DFT (LDA) predicts that a neutral Te self-interstitial in SrPbTeO6 (P312, no. 149) (27 atoms per supercell, pure elements as reference) (remark: doubtful: it includes the strain energy of another functional's geometry) has a ΔE_f of 1.58 eV.
DFT-PBEsol predicts that a neutral Ga vacancy in InGa2Te4 (indium gallium telluride) (I-4, no. 82) (35 atoms per supercell, pure elements as reference) has a ΔE_f of -0.86 eV.
DFT-HSE06 gives a neutral Rh vacancy (site 1 of 3) in Ir2Rh3 intermetallic (P-1, no. 2) (Rh-rich limit, 30-atom supercell) (remark: doubtful: it includes the strain energy of another functional's geometry) a ΔE_f of 2.16 eV.
DFT-r2SCAN predicts that a neutral Hg-on-Mn antisite in HgMnO3 (R-3) (40-atom cell, from the pure elements) (remark: doubtful) has a ΔE_f of 7.52 eV.
DFT-PBEsol gives a neutral Ni vacancy in V7Ni intermetallic (Im-3m, no. 229) (Ni-rich limit, 32-atom supercell) a ΔE_f of 2.86 eV.
r2SCAN+D3(BJ)-ATM predicts that a neutral Te-on-Au antisite in AuInTe2 (Pbcn) (32-atom cell, from the pure elements) (remark: doubtful) has a ΔE_f of 0.64 eV.
DFT-r2SCAN predicts that a neutral O interstitial in Ca2AlNbO6 (P21/c) (40-atom cell, from the pure elements) has a ΔE_f of 1.74 eV.
optB88-vdW predicts that neutral C in an interstitial position in Mg3Y3IrAgCu (P3, no. 143) (27 atoms per supercell, pure elements as reference) (remark: doubtful: it includes the strain energy of another functional's geometry) has a ΔE_f of 0.35 eV.
PET-MAD-S 1.6 (machine-learned potential) gives a neutral Cr vacancy in Cr3N (chromium nitride) (P312, no. 149) (N-rich limit, 24-atom supercell) a ΔE_f of 1.50 eV.
MS-PBEl gives a neutral Ag-on-Cu antisite defect in AgCu4Sn intermetallic (F-43m, no. 216) (24 atoms per supercell, pure elements as reference) (remark: doubtful: it includes the strain energy of another functional's geometry) a ΔE_f of 0.45 eV.
SevenNet-0 (machine-learned potential) predicts that a neutral Cu vacancy (site 2 of 3) in YZr2Cu9 (R-3m) (36-atom cell, from the pure elements) has a ΔE_f of 0.62 eV.
r2SCAN+SOC predicts that a neutral Te interstitial in Sc3Te4 (Pbam) (28-atom cell, Sc-rich) (remark: doubtful: it includes the strain energy of another functional's geometry) has a ΔE_f of 4.60 eV.
MACE-MPA-0 (machine-learned potential) predicts that a neutral Co vacancy in Hf3Co4Si4 (hafnium cobalt silicide) (Immm, no. 71) (33 atoms per supercell, pure elements as reference) has a ΔE_f of 1.81 eV.
MS0 gives a neutral Se vacancy in Sn3As2Se6 (P-3) (33-atom cell, from the pure elements) (remark: doubtful: it includes the strain energy of another functional's geometry) a ΔE_f of 0.89 eV.
DFT-PBEsol predicts that a neutral Zn vacancy in Zr3AgZn2 intermetallic (P4/mmm, no. 123) (24 atoms per supercell, pure elements as reference) has a ΔE_f of 1.79 eV.
MACE-MPA-0 (machine-learned potential) gives a neutral Te vacancy in BaIn2Te4 (I422) (28-atom cell, from the pure elements) a ΔE_f of 1.72 eV.
DFT (LDA) predicts that a neutral Mo-on-Te antisite defect (site 4 of 4) in TiMo3Te8 (titanium molybdenum telluride) (Pmm2, no. 25) (24 atoms per supercell, pure elements as reference) (remark: doubtful: it includes the strain energy of another functional's geometry) has a ΔE_f of 4.20 eV.
DFT-r2SCAN gives a neutral Ni vacancy (6-fold site) in W4Ni9 intermetallic (R-3m, no. 166) (Ni-rich limit, 52-atom supercell) a ΔE_f of 1.48 eV.
PET-OMat-S (machine-learned potential) predicts that a neutral Al vacancy in Heusler NbCo2Al (32 atoms per supercell, pure elements as reference) has a ΔE_f of 3.36 eV.
DFT-r2SCAN predicts that a neutral S vacancy (site 3 of 3) in Ba2UCu2S5 (barium uranium copper sulfide) (C2/m, no. 12) (30 atoms per supercell, pure elements as reference) (remark: doubtful: it includes the strain energy of another functional's geometry) has a ΔE_f of 4.33 eV.
rVV10 predicts that a neutral Tc vacancy in TcBr3 (Pmmn) (32-atom cell, Br-rich) has a ΔE_f of -1.91 eV.
DFT-HSE06 predicts that a neutral Li vacancy in KLi2F3 (potassium lithium fluoride) (I4/mmm, no. 139) (54 atoms per supercell, pure elements as reference) (remark: doubtful: it includes the strain energy of another functional's geometry) has a ΔE_f of 7.61 eV.
PET-OMat-S (machine-learned potential) predicts that a neutral Pd vacancy (site 3 of 5) in Pd12CuSn3 intermetallic (P4/mmm, no. 123) (32 atoms per supercell, pure elements as reference) has a ΔE_f of 1.00 eV.
MACE-MPA-0 (machine-learned potential) gives a neutral Se-on-S antisite defect in Li4SSe (P4/mmm, no. 123) (48 atoms per supercell, pure elements as reference) a ΔE_f of 0.19 eV.
DFT-r2SCAN gives a neutral N vacancy (site 3 of 3) in Ga6N3P2As (Pm, no. 6) (24 atoms per supercell, pure elements as reference) a ΔE_f of 2.23 eV.
DFT-r2SCAN predicts that a neutral Ru vacancy in Ca3Ru4Ge4 (I-43m) (44-atom cell, from the pure elements) has a ΔE_f of 1.04 eV.
SCAN predicts that a neutral Ag-on-Ge antisite defect in Ag2PbGeS4 (Ama2, no. 40) (32 atoms per supercell, pure elements as reference) (remark: doubtful: it includes the strain energy of another functional's geometry) has a ΔE_f of 3.27 eV.
vdW-DF3-opt2 gives a neutral Ag vacancy in Ba2AgO6I (R-3, no. 148) (40 atoms per supercell, pure elements as reference) a ΔE_f of 0.50 eV.
DFT-HSE06 predicts that a neutral Cu-on-As antisite defect in CuAsO4 (I-4, no. 82) (24 atoms per supercell, pure elements as reference) has a ΔE_f of 7.02 eV.
DFT-HSE06 predicts that a neutral Cd vacancy (site 3 of 4) in MgCd4S3Se2 (P1) (30-atom cell, from the pure elements) (remark: doubtful: it includes the strain energy of another functional's geometry) has a ΔE_f of 4.55 eV.
SevenNet-0 (machine-learned potential) predicts that a neutral Bi-on-Au antisite defect in CaAuBi2 intermetallic (P4/nmm, no. 129) (32 atoms per supercell, pure elements as reference) has a ΔE_f of 0.57 eV.
DFT-r2SCAN predicts that a neutral Sc vacancy (next to 1 Ga, 7 Ru and 6 Sc) in Sc4Ru3Ga intermetallic (R-3m, no. 166) (32 atoms per supercell, pure elements as reference) (remark: doubtful) has a ΔE_f of 2.47 eV.